DFT results

Sc<sub>5</sub>YC<sub>2</sub> (space group C2/m) by DFT (PBEsol) (remark: doubtful: it relaxed to a cell whose proportions differ from the given one's by over 8%) -> bulk modulus K 73 GPa
Ni<sub>3</sub>Pt<sub>2</sub>Co (space group P-3m1) by r2SCAN meta-GGA -> cell volume per atom 12.6 Å^3/atom
Rb4STe (space group R-3m) by DD-RSH-CAM -> calculated band gap E<sub>g</sub> 3.59 eV
Sn<sub>3</sub>Ba<sub>2</sub>O<sub>8</sub> (space group C2/m), (110) surface plane, 5.7 Å thick layer by MACE-MPA-0 (machine-learned potential) -> specific surface energy 0.76 J/m²
Sr4IrPd (space group C2/c), (001) surface, 6.4 Å film by DFT (PBEsol) -> vacuum work function 2.48 eV
GaZnAg<sub>2</sub>Ca<sub>4</sub> (space group R-3m), (11-20) surface plane, 7.7 Å thick layer by r2SCAN meta-GGA -> vacuum work function 3.13 eV
Sn<sub>3</sub>Pd<sub>12</sub>Ti (space group P4/mmm), neutral Pd vacancy (V<sub>Pd</sub>) (site 5 of 5), 32-atom supercell, referenced to the pure elements by r2SCAN meta-GGA -> formation enthalpy 1.15 eV
Al<sub>6</sub>Cu (space group I4/mmm), Ag dopant on a Cu site (Ag<sub>Cu</sub>), 1 out of 5 by r2SCAN meta-GGA -> density of states within about 0.4 eV of the Fermi energy 0.322 states/eV per atom
Cu<sub>3</sub>Ba<sub>2</sub>O<sub>5</sub> (space group Immm), (010) surface plane, 5.9 Å thick layer by r2SCAN meta-GGA -> density of states within about 0.2 eV of the Fermi energy 0.519 states/eV per atom
ordered Cd<sub>0.75</sub>Hg<sub>0.25</sub>S<sub>0.5</sub>Se<sub>0.5</sub> (space group R3m), (11-20) surface plane, 6.3 Å thick layer by r2SCAN meta-GGA -> calculated band gap E<sub>g</sub> 1.71 eV
ordered BaSn<sub>0.5</sub>Ge<sub>0.5</sub> (space group Amm2) by MACE-MPA-0 (machine-learned potential) -> formation energy per atom -0.64 eV atom⁻¹
MgV2Se4 (space group C2/m), (010) surface, 8.5 Å film by DFT (PBEsol) -> average distance from each atom to its closest neighbor 2.416 Å, distance between the top and bottom atomic planes of the slab 7.472 Å, separation of the closest pair of atoms 2.307 Å
GaZn<sub>2</sub>PtSc<sub>4</sub> (space group R-3m), Lu dopant on a Sc site (Lu<sub>Sc</sub>) (8-fold site), 1 out of 16 by r2SCAN meta-GGA -> ΔE<sub>sub</sub> 0.15 eV
Sc<sub>2</sub>SbSe (space group Pnma), (001) surface plane, 20.2 Å thick layer by DFT-LDA (remark: doubtful: it includes the strain energy of another functional's geometry) -> specific surface energy 1.39 J/m²
PtTi<sub>6</sub>Te<sub>2</sub> (space group P-62m) by HSE03 -> density of states within about 0.4 eV of the Fermi energy 0.542 states/eV per atom
SiSbSe<sub>3</sub>, neutral Se vacancy (V<sub>Se</sub>) in a sheet, supercell size: 30 atoms by r2SCAN meta-GGA -> vertical distance between the top and bottom atoms 3.849 Å, mean outward NN displacement Δr around the defect -0.357 Å, largest host-atom relaxation distance 0.358 Å
AlCuSTe (space group Cc), As dopant on a Te site (As<sub>Te</sub>), 1 out of 10 by PBEsol+D3(BJ) (remark: doubtful: the moment doesn't fit the electron count, so bands are partly filled on this k-mesh) -> calculated max. energy gap near E<sub>F</sub> 1.204 eV, calculated HOMO-LUMO gap 0.000 eV
Co<sub>8</sub>WTa<sub>3</sub> (space group P3m1) by HSE06 hybrid DFT -> density of states within about 0.4 eV of the Fermi energy 0.693 states/eV per atom
cubic CdMn<sub>7</sub>O<sub>12</sub>, neutral O vacancy (V<sub>O</sub>), supercell size: 40 atoms by r2SCAN+rVV10 (remark: doubtful: the average over energy may be far from the value at the Fermi level itself, and can even change the other way) -> spin polarization near the Fermi level 82.21 %
AlGa<sub>2</sub>In<sub>3</sub>Sb<sub>6</sub> (space group P-4m2), B dopant on a Ga site (B<sub>Ga</sub>), 1 out of 4 by mBEEF (remark: doubtful: it includes the strain energy of another functional's geometry) -> ΔE<sub>sub</sub> 2.09 eV
D022 Pt<sub>3</sub>V by HISS -> density of states within about 0.4 eV of the Fermi energy 0.481 states/eV per atom, spin polarization near the Fermi level 43.69 %, max. atomic spin moment m<sub>s</sub> 2.066 Bohr magnetons [experiment: Pt3V (phase not stated): ordered moment 1 μB (for V, 1.7 K, atomically ordered)]
VTl<sub>2</sub>Cl<sub>5</sub>F (space group I4mm) by DFT (PBEsol) -> net spin moment 0.11 μB/atom
InAuMg (space group P-62m), neutral Au on the Mg site (Au<sub>Mg</sub>), 27-atom supercell, referenced to the pure elements by DFT (PBEsol) -> formation enthalpy 0.79 eV
CuBC4N4 (space group P-43m), F substituting for N, 1 in 16 by DFT-LDA (remark: doubtful: it includes the strain energy of another functional's geometry) -> ΔE<sub>sub</sub> 1.76 eV
InCuAu<sub>2</sub> (space group I4/mmm), (100) surface plane, 8.3 Å thick layer by DFT-LDA (remark: doubtful) -> vacuum work function 4.51 eV
PdCs<sub>3</sub>H<sub>5</sub> (space group P4/mbm), neutral H vacancy (V<sub>H</sub>) (1-fold site), supercell size: 36 atoms by r2SCAN50 -> calculated max. energy gap near E<sub>F</sub> 4.242 eV, calculated HOMO-LUMO gap 4.242 eV, total spin moment per cell 1 Bohr magnetons, max. atomic spin moment m<sub>s</sub> 0.417 Bohr magnetons
VB (space group Pnma), neutral B vacancy (Vac<sub>B</sub>), supercell size: 32 atoms by r2SCAN meta-GGA -> density of states within about 0.4 eV of the Fermi energy 0.381 states/eV per atom
V<sub>3</sub>Ti (space group Cmcm), (001) surface plane, 8.4 Å thick layer by r2SCAN+rVV10 -> vacuum work function 4.66 eV
ZrGe2O6 (space group C2/c) by HSE06 hybrid DFT -> calculated max. energy gap near E<sub>F</sub> 6.051 eV, calculated HOMO-LUMO gap 6.051 eV
Al<sub>2</sub>CoPt<sub>3</sub>Pd<sub>3</sub> (space group Cm) by SOGGA (remark: doubtful: it includes the strain energy of another functional's geometry) -> formation energy per atom -0.52 eV atom⁻¹
V<sub>2</sub>ZnO<sub>6</sub> (space group Amm2), neutral Zn self-interstitial (Zn<sub>i</sub>), supercell size: 36 atoms by r2SCAN meta-GGA -> largest host-atom relaxation distance 0.114 Å
YBaP<sub>2</sub>O<sub>8</sub> (space group P-3m1), N dopant on an O site (N<sub>O</sub>) (1-fold site), 1 out of 24 by r2SCAN meta-GGA -> density of states within about 0.4 eV of the Fermi energy 0.608 states/eV per atom